Simulation summary

An O atom (bonded to 2 Si at 1.59 to 1.62 Å with an angle of 143°; 3.4 Å from the defect's centre; 1.0 Å into the amorphous SiO2 from the interface) at interstitial H (charge +1; 2.3 Å into the amorphous SiO2 from the interface) in a stack of a-Al2O3/a-SiO2 stack was studied in PBEsol ΔSCF on HSE06 geometries (remark: atoms' shifts narrowly missed their lab check; one small model of the interface; includes a wider rearrangement of the stack; includes this model's interface dipole), where its O 1s core-electron binding energy shift (ΔCEBE), zeroed at the interior average of the amorphous Al2O3 film without the defect equals 1.00 eV, its O 1s ΔBE (initial-state part, ref. mean BE inside a-Al2O3 without the defect) equals 0.44 eV and its final-state contribution to the O 1s core-level shift relative to the mean line inside defect-free amorphous Al2O3 equals 0.56 eV.
An O atom (bonded to 1 P at 1.65 Å and 1 Si at 1.67 Å with an angle of 158°; bonded to the added P; 0.1 Å into the Si from the interface) at a Si dangling bond (backed by two Si and one O) with P in place of the Si (charge 0; 0.5 Å into the Si from the interface) in a stack of Si(001) with an overlayer of Al2O3 was studied in r2SCAN ΔSCF on HSE06 geometries (remark: atoms' shifts narrowly missed their lab check; one small model of the interface; includes this model's interface dipole), where its O 1s core-electron binding energy shift (ΔCEBE), zeroed at the interior average of the amorphous Al2O3 film without the defect equals -0.30 eV.
An O atom (neighbours Ga at 1.83 Å (which has 4 O), In at 2.06 Å (5 O), In at 2.15 Å (5 O)) in amorphous In-Ga oxide (In:Ga = 1:2) (defect-free, quenched sample 5) was studied in HSE06 ΔSCF on r2SCAN geometries (remark: not checked against measurements; a learned potential made the glass), where its O 1s BE shift vs. mean O BE of the defect-free film equals 0.23 eV.
An O atom (bonded to 1 Si at 1.60 Å and 1 Zr at 2.00 Å with an angle of 102°; 2.3 Å from the defect's centre; 1.4 Å into the amorphous SiO2 from the interface) at interstitial H (charge -1; 2.5 Å into the amorphous SiO2 from the interface) in a stack of a-ZrO2/a-SiO2 stack was studied in r2SCAN ΔSCF on HSE06 geometries (remark: atoms' shifts narrowly missed their lab check; one small model of the interface), where its XPS binding-energy shift of O 1s from the same atom's defect-free value equals -0.27 eV.
Within r2SCAN ΔSCF, the complex formed by an oxygen-for-phosphorus substitution and a magnesium-for-gallium substitution in zinc-blende GaP (charge 0, atom: O with 1 Mg at 2.10 Å and 3 Ga at 2.13 to 2.14 Å, part of the defect) (remark: such values missed their lab check; one k-point can split like atoms by about 0.3 eV) is found to have an O 1s BE shift referenced to the oxygen-on-phosphorus defect with charge +1 of 0.10 eV, an O 1s BE shift due to initial-state effects, relative to the O-on-P defect at q = +1 of 0.11 eV and a core-hole screening contribution to the O 1s binding-energy shift with respect to substitutional O_P with charge +1 of -0.01 eV.
Within r2SCAN ΔSCF on HSE06 geometries, an O atom (bonded to 2 Si at 1.60 to 1.61 Å with an angle of 142°; 3.5 Å from the defect's centre; 4.2 Å into the amorphous Si4O5N2 from the other interface) at an N dangling bond (backed by two Si) with O in place of the N (charge 0; 3.6 Å into the amorphous Si4O5N2 from the interface) in a stack of Si(001) with an overlayer of Si4O5N2 (remark: atoms' shifts narrowly missed their lab check; one small model of the interface) is found to have a XPS binding-energy shift of O 1s from the same atom's defect-free value of -0.12 eV.
Within RPBE ΔSCF on r2SCAN+rVV10 geometries, an O atom (bonded to C, and to 3 Ta of the surface) of intact adsorbed acetylacetone (enol) on adsorbate-free Ta (110) facet (coverage 0.81 per nm²) (remark: not checked against measurements) is found to have a core-level O 1s binding-energy shift (relative to O bonded to C in gaseous Hacac, after adding the adsorbate-free surface's work function) of -0.50 eV.
An O atom (bonded to 2 Si at 1.62 to 1.69 Å with an angle of 140°; 3.4 Å from the defect's centre; 1.0 Å into the amorphous SiO2 from the Si/SiO2 interface at the channel's upper face) at a Si dangling bond (backed by three Si) (charge -1; 0.2 Å into the Si from the Si/SiO2 interface at the channel's upper face) in a stack of Hf0.5Zr0.5O2/SiO2 on a (001)-oriented silicon substrate was studied in r2SCAN ΔSCF on HSE06 geometries (remark: atoms' shifts narrowly missed their lab check; one small model of the interface), where its XPS binding-energy shift of O 1s from the same atom's defect-free value equals -0.53 eV.
Within LAK ΔSCF on r2SCAN geometries, an O atom (neighbours In at 2.17 Å (which has 5 O), In at 2.20 Å (5 O), In at 2.29 Å (5 O), In at 2.45 Å (5 O); 2.4 Å from the defect) at an O vacancy (charge +2; the missing O was bonded to 3 In; nearest metals In at 2.5 Å, In at 2.6 Å, In at 2.6 Å, In at 3.4 Å and In at 3.4 Å) in a-In-Zn-O (cation ratio In:Zn = 5:1) (remark: not checked against measurements; a learned potential made the glass; without the cell's charged background, about 0.2 eV higher per unit of positive charge) is found to have an O 1s BE shift vs. mean O BE of the defect-free film of 0.76 eV.
Within r2SCAN ΔSCF, a hydroxyl's O at interstitial H (charge +1) in non-crystalline Ga2O3 (remark: a learned potential made the glass; without the cell's charged background, about 0.2 eV higher per unit of positive charge; some sites include a lasting rearrangement of the glass) is found to have an average O 1s chemical shift from the mean oxygen binding energy in the defect-free film (31 sites) of 1.39 eV, an O 1s BE shift vs. the defect-free film's O mean (lowest of 31 sites) of 0.75 eV, an O 1s binding energy minus its mean over O atoms in the defect-free film, highest of 31 sites of 1.97 eV, a site-averaged O 1s CLS in 2-fold gallium coordination (26 sites, site BE minus mean O BE in the defect-free film) of 1.39 eV and a site-averaged O 1s CLS in 3-fold gallium coordination (5 sites, site BE minus mean O BE in the defect-free film) of 1.36 eV.
An O atom (bonded to 3 Si at 1.82 to 1.90 Å; 2.6 Å from the defect's centre; 0.4 Å into the 4H-SiC from the interface at the C face (000-1) of 4H-SiC) at a Si vacancy (charge +2; 1.4 Å into the 4H-SiC from the interface at the C face (000-1) of 4H-SiC) in a stack of SiO2/4H-SiC stack with (0001) and (000-1) interfaces was studied in HSE06 ΔSCF (remark: atoms' shifts narrowly missed their lab check; one small model of the interface; atoms move off their sites; includes this model's interface dipole), where its O 1s core-electron binding energy shift (ΔCEBE), zeroed at the interior average of the amorphous SiO2 film without the defect equals 2.07 eV.
Within HSE06 ΔSCF, an O atom (bonded to 1 Si at 1.62 Å and 1 Al at 1.69 Å with an angle of 133°; bonded to the added Al; 0.1 Å into the amorphous SiO2 from the Si0.75Ge0.25/SiO2 interface at the channel's lower face) at a Si dangling bond (backed by two Ge and one O) with Al in place of the Si (charge 0; 0.7 Å into the Si0.75Ge0.25 from the Si0.75Ge0.25/SiO2 interface at the channel's lower face) in a stack of HfO2/SiO2 gate stack on Si0.75Ge0.25(001) biaxially strained to Si (remark: atoms' shifts narrowly missed their lab check; one small model of the interface; the alloy is an ordered stand-in) is found to have a XPS binding-energy shift of O 1s from the same atom's defect-free value of -0.60 eV.
Within r2SCAN ΔSCF on r2SCAN+rVV10 geometries, an O atom (in C2H3Cl2HfO2; bonded to C and Hf; one of 2 alike) of the adsorbed product of the step O-HfCl3* + AcOH → O-HfCl2(OAc)* + HCl (earlier: HfCl4 binds at O-H and loses Cl as HCl) on low-cristobalite SiO2 (101) facet terminated by single silanols at 4.9/nm² (coverage 0.61 per nm²) (remark: not checked against measurements; the product may have lower forms) is found to have an E_B(O 1s) − E_B(O 1s, O bonded to C in AcOH gas) of 0.01 eV, an O 1s CLS in the initial-state approximation, relative to O bonded to C in isolated AcOH molecules of 1.30 eV and an O 1s BE shift due to final-state effects, referenced to O bound to C in AcOH vapor of -1.29 eV.
An O atom (in CHO2; bonded to C, and to In of the surface; one of 2 alike) of reacted HCOOH (split into CHO2 (on In) and H (on O)) on fluorinated bixbyite In2O3(111) at a bridging F coverage of 3.4 nm⁻² (coverage 0.56 per nm²) was studied in r2SCAN ΔSCF on r2SCAN+rVV10 geometries (remark: not checked against measurements; other products may be lower), where its E_B(O 1s) − E_B(O 1s, O bonded to C in HCOOH gas) equals -1.24 eV, its O 1s CLS in the initial-state approximation, relative to O bonded to C in isolated HCOOH molecules equals 0.81 eV and its O 1s BE shift due to final-state effects, referenced to O bound to C in HCOOH vapor equals -2.05 eV.
An O atom (neighbours Ga at 1.77 Å (which has 4 O), Ga at 1.78 Å (4 O); 3.11 Å from the defect) at interstitial H (charge -1; as H on metal; nearest metals Ga at 1.5 Å, In at 2.5 Å, Ga at 2.8 Å, Ga at 2.9 Å and Ga at 3.2 Å) in a-In-Ga-O (cation ratio In:Ga = 1:5) was studied in LAK ΔSCF on r2SCAN geometries (remark: not checked against measurements; a learned potential made the glass; usually not the lowest form at this charge; without the cell's charged background, about 0.2 eV higher per unit of positive charge), where its O 1s BE shift vs. mean O BE of the defect-free film equals -0.50 eV.
Within r2SCAN ΔSCF, an added O atom (bonded to 3 W at 2.03 to 2.08 Å; 1.3 Å outside the electrode's outer plane) at interstitial O (1.3 Å outside the electrode's outer plane) in a stack of amorphous HfO2 film with W(110) top and bottom electrodes and 6.2 × 10¹⁴ cm⁻² of extra oxygen (remark: atoms' shifts narrowly missed their lab check; one small model of the interface; the stack has a lower, rebuilt form; includes a wider rearrangement of the stack; the shift's zero is unsure by a few tenths of an eV) is found to have an O 1s binding energy minus its average over sites 3 to 5.5 Å from the metal in amorphous HfO2 without the defect of -0.59 eV.